Computed values

Formula	Space group	System	experiment	Functional	Result
tetragonal Sc2Hf4C7	I4/mmm	-	-	r2SCAN	density 9.38 g/cm³; energy above competing phases 16 meV/atom; cohesive energy 7.53 eV/atom; states at Fermi level 0.21 per eV per atom
cubic ScNiAs	F-43m	-	-	r2SCAN	density 6.08 g/cm³; energy above competing phases 8 meV/atom
cubic PtBe5	F-43m	-	-	r2SCAN	density 7.53 g/cm³; energy above competing phases -144 meV/atom; cohesive energy 4.60 eV/atom
ScTaC2	R-3m	-	-	r2SCAN	density 8.87 g/cm³; energy above competing phases -38 meV/atom; cohesive energy 7.63 eV/atom; states at Fermi level 0.12 per eV per atom
Sc2SnO4	Pnma	-	-	r2SCAN	density 5.04 g/cm³; energy above competing phases 168 meV/atom; cohesive energy 6.23 eV/atom
orthorhombic Sr5CaAs4	Fdd2	-	-	r²SCAN+rVV10	density 4.13 g/cm³; cohesive energy 3.75 eV/atom
monoclinic RbHf2Zr4As3Te6	C2/m	-	-	r2SCAN	density 5.96 g/cm³; energy above competing phases -24 meV/atom; cohesive energy 4.87 eV/atom; states at Fermi level 0.38 per eV per atom
3R-CuRhO2	-	-	-	r²SCAN+U	density 7.02 g/cm³; energy above competing phases -50 meV/atom
SnW2O6	P42/mnm	-	-	r²SCAN+U	density 9.06 g/cm³; energy above competing phases 8 meV/atom
Sc2TcAu	P4/mmm	-	-	r2SCAN	density 8.92 g/cm³; energy above competing phases 11 meV/atom; cohesive energy 5.03 eV/atom; states at Fermi level 0.50 per eV per atom
rhombohedral NaSc3S4	R-3m	-	-	r²SCAN+rVV10	density 3.19 g/cm³; energy above competing phases 7 meV/atom; cohesive energy 5.35 eV/atom; states at Fermi level 0.40 per eV per atom
CaYSbS	R3m	-	-	rev-vdW-DF2	density 4.47 g/cm³; energy above competing phases 127 meV/atom; states at Fermi level 0.11 per eV per atom
tetragonal LaLuTi2O5S2	I4mm	-	-	r2SCAN	density 5.46 g/cm³; energy above competing phases 22 meV/atom; cohesive energy 6.58 eV/atom
trigonal Fe3GaAsTe3	P-3m1	-	-	r2SCAN	density 6.22 g/cm³; cohesive energy 3.46 eV/atom; states at Fermi level 0.24 per eV per atom
rhombohedral InHf6N4	R-3m	spin polarization neglected	-	r2SCAN	density 12.94 g/cm³; cohesive energy 6.89 eV/atom; states at Fermi level 0.255 per eV per atom
tetragonal Ba2CuO4	I4/mmm	-	-	r2SCAN	density 6.42 g/cm³; energy above competing phases 64 meV/atom; cohesive energy 4.68 eV/atom; states at Fermi level 0.36 per eV per atom
trigonal Sr3Ca2Pt4Zn2P6	P-3m1	-	-	r2SCAN	density 6.76 g/cm³; energy above competing phases 24 meV/atom; cohesive energy 4.39 eV/atom; states at Fermi level 0.33 per eV per atom
tetragonal LiCa5BiS2F10	I4mm	-	-	r2SCAN	density 3.86 g/cm³; energy above competing phases 31 meV/atom; cohesive energy 5.02 eV/atom
cubic Hg6GeTe4S4	F-43m	-	-	r²SCAN+rVV10	density 7.27 g/cm³; energy above competing phases 70 meV/atom; cohesive energy 2.22 eV/atom
tetragonal Mo2AlGe3	P4mm	-	-	r2SCAN	density 8.06 g/cm³; energy above competing phases 42 meV/atom; cohesive energy 4.58 eV/atom; states at Fermi level 0.43 per eV per atom
NaNbO3	Pc	-	NaNbO3 (orthorhombic, Pbcm): density = 4.55 g/cm³	PBEsol	density 4.58 g/cm³; energy above competing phases -45 meV/atom
orthorhombic RbGeSbO5	Pna21	-	-	r2SCAN	density 4.89 g/cm³; energy above competing phases -44 meV/atom; cohesive energy 4.51 eV/atom
ReOs3Si4	R3	-	-	r2SCAN	density 13.44 g/cm³; energy above competing phases 42 meV/atom; cohesive energy 6.67 eV/atom; states at Fermi level 0.45 per eV per atom
rhombohedral Zr3O	R-3c	-	-	r2SCAN	density 6.68 g/cm³; energy above competing phases -13 meV/atom; cohesive energy 6.50 eV/atom; states at Fermi level 0.34 per eV per atom
tau-Ti3Ni20B6	-	-	-	r2SCAN	density 8.09 g/cm³; energy above competing phases -20 meV/atom; cohesive energy 5.40 eV/atom; states at Fermi level 0.72 per eV per atom
hexagonal Ba3Al2C3	P-62m	-	-	vdW-DF3-opt2	density 5.04 g/cm³; energy above competing phases 439 meV/atom; states at Fermi level 0.46 per eV per atom
orthorhombic In4AsP3	Pmn21	-	-	r²SCAN+rVV10	density 4.99 g/cm³; energy above competing phases 7 meV/atom; cohesive energy 3.38 eV/atom
cubic Cs2SnI6	Fm-3m	-	-	r²SCAN+rVV10	density 4.86 g/cm³; energy above competing phases -34 meV/atom; cohesive energy 2.61 eV/atom
BiThTe	P4/nmm	-	-	r2SCAN	density 9.98 g/cm³; energy above competing phases -27 meV/atom; cohesive energy 4.56 eV/atom; states at Fermi level 0.42 per eV per atom
Ba3Al6Ge2O16	P1	-	-	r2SCAN	density 3.88 g/cm³; energy above competing phases 48 meV/atom; cohesive energy 5.96 eV/atom
tetragonal Na2W2O5N	P4/mmm	-	-	r2SCAN	density 7.23 g/cm³; energy above competing phases 40 meV/atom; cohesive energy 5.72 eV/atom; states at Fermi level 0.15 per eV per atom
trigonal Ag2AlO2	P-3m1	-	-	r2SCAN	density 7.44 g/cm³; cohesive energy 4.72 eV/atom; states at Fermi level 0.085 per eV per atom